Computed values

reaction Cu(dmap)2(g) + 2 Al(C2H5)3(g) → Cu(s) + 2 Al(C2H5)2(dmap)(g) + 2 C2H4(g) + H2(g), dmap: 1-dimethylamino-2-propoxide by r²SCAN+rVV10//rev-vdW-DF2 (remark: this method missed its lab check, putting depositions too far uphill) → electronic energy change of the reaction, ΔE -2.90 eV, Gibbs free energy of reaction at 200 °C and 1 bar partial pressure of each gas -4.08 eV, Gibbs free energy of reaction at 300 °C and 1 bar partial pressure of each gas -4.28 eV, Gibbs free energy of reaction at 400 °C and 1 bar partial pressure of each gas -4.48 eV